LAK on r2SCAN geometries run on amorphous GaZnO_x (Ga/Zn = 5/1), Ga atom (bonded to 4 O; 3.67 Å from the defect) at an O vacancy (charge 0; the missing O was bonded to 3 Ga; nearest metals Ga at 1.5 Å, Ga at 1.6 Å, Ga at 2.2 Å, Ga at 3.4 Å and Ga at 3.7 Å) (remark: such values missed their lab check; a learned potential made the glass) finished: quadrupole coupling C_Q of ⁷¹Ga = -17.5 MHz
LAK on r2SCAN geometries run on non-crystalline Ga₂O₃, Ga atom (bonded to 5 O; to 4 O without the defect; 3.53 Å from the defect) at interstitial H (charge -1; as H on metal; nearest metals Ga at 1.5 Å, Ga at 2.7 Å, Ga at 2.9 Å, Ga at 3.1 Å and Ga at 3.4 Å) (remark: such values missed their lab check; a learned potential made the glass; usually not the lowest form at this charge) finished: quadrupole coupling C_Q of ⁷¹Ga = -13.7 MHz
LAK on r2SCAN geometries run on amorphous indium gallium zinc oxide with an atomic ratio of In:Ga:Zn = 10:1:1, Ga atom (bonded to 4 O; 3.64 Å from the defect) at interstitial H (charge +1; as a hydroxyl; nearest metals In at 2.5 Å, In at 2.7 Å, Zn at 2.7 Å, In at 2.9 Å and In at 3.1 Å) (remark: such values missed their lab check; a learned potential made the glass; the sign means little, as η is near 1) finished: quadrupole coupling C_Q of ⁷¹Ga = -14.0 MHz
HSE06 on r2SCAN geometries run on amorphous Ga-Zn oxide (Ga:Zn = 1:5), Ga atom (neighbours O at 1.82, 1.84 and 1.88 Å; H at 1.64 Å; nearest metal Zn at 2.97 Å; 1.64 Å from the defect) at an O vacancy holding one H (charge +1; as H on metal; the missing O was bonded to 1 Ga and 2 Zn; nearest metals Ga at 1.9 Å, Zn at 2.0 Å, Zn at 2.6 Å, Zn at 2.8 Å and Zn at 2.9 Å) (remark: such values missed their lab check; a learned potential made the glass; includes a lasting rearrangement of the glass) finished: quadrupole coupling C_Q of ⁷¹Ga = 10.2 MHz, field-gradient asymmetry η = 0.40
HSE06 on r2SCAN geometries run on amorphous In-Ga oxide (In:Ga = 1:5), Ga atom (bonded to 5 O; 3.59 Å from the defect) at an O vacancy holding one H (charge +1; as H on metal; the missing O was bonded to 3 Ga; nearest metals Ga at 1.9 Å, Ga at 2.1 Å, Ga at 2.3 Å, In at 3.0 Å and Ga at 3.4 Å) (remark: such values missed their lab check; a learned potential made the glass) finished: quadrupole coupling C_Q of ⁷¹Ga = -17.3 MHz
HSE06 on r2SCAN geometries run on amorphous InGaZnO4, Ga atom (bonded to 5 O; 3.64 Å from the defect) at an O vacancy holding one H (charge +1; as H on metal; the missing O was bonded to 1 In, 1 Ga and 1 Zn; nearest metals Ga at 1.8 Å, Zn at 2.1 Å, In at 2.4 Å, Zn at 3.0 Å and Ga at 3.5 Å) (remark: such values missed their lab check; a learned potential made the glass; includes a lasting rearrangement of the glass) finished: quadrupole coupling C_Q of ⁷¹Ga = -13.9 MHz
r2SCAN with semicore states run on amorphous In-Ga-Zn oxide (In:Ga:Zn = 2:1:1), Ga atom (bonded to 4 O at 1.81 to 1.92 Å) (the higher in coupling of 2 such), defect-free, quenched sample 5 (remark: such values missed their lab check; a learned potential made the glass) finished: quadrupole coupling C_Q of ⁷¹Ga = 15.3 MHz
DFT (r2SCAN) run on amorphous indium gallium zinc oxide with an atomic ratio of In:Ga:Zn = 4:1:1, Ga atom (bonded to 4 O at 1.83 to 1.89 Å), melt-quench model no. 3, without defects (remark: such values missed their lab check; a learned potential made the glass) finished: quadrupole coupling C_Q of ⁷¹Ga = -9.1 MHz, field-gradient asymmetry η = 0.38
DFT (r2SCAN) run on amorphous InGaO_x (In/Ga = 1/1), Ga atom (bonded to 4 O at 1.83 to 1.85 Å), melt-quench model no. 4, without defects (remark: such values missed their lab check; a learned potential made the glass) finished: quadrupole coupling C_Q of ⁷¹Ga = 12.8 MHz, field-gradient asymmetry η = 0.17
HSE06 on r2SCAN geometries run on amorphous indium gallium zinc oxide with an atomic ratio of In:Ga:Zn = 1:2:1, Ga atom (bonded to 4 O at 1.83 to 1.87 Å), melt-quench model no. 2, without defects (remark: such values missed their lab check; a learned potential made the glass) finished: quadrupole coupling C_Q of ⁷¹Ga = -15.3 MHz
LAK on r2SCAN geometries run on amorphous In-Ga-Zn oxide (In:Ga:Zn = 1:3:2), Ga atom (bonded to 4 O at 1.83 to 1.86 Å) (the lower in coupling of 2 such), defect-free, quenched sample 2 (remark: such values missed their lab check; a learned potential made the glass) finished: quadrupole coupling C_Q of ⁷¹Ga = -6.6 MHz
LAK on r2SCAN geometries run on amorphous In-Ga-Zn oxide (In:Ga:Zn = 1:1:2), Ga atom (bonded to 5 O; 3.02 Å from the defect) at interstitial H (charge +1; as a hydroxyl; nearest metals Zn at 2.3 Å, Zn at 2.5 Å, Ga at 2.5 Å, In at 2.9 Å and Ga at 3.0 Å) (remark: such values missed their lab check; a learned potential made the glass) finished: quadrupole coupling C_Q of ⁷¹Ga = 23.7 MHz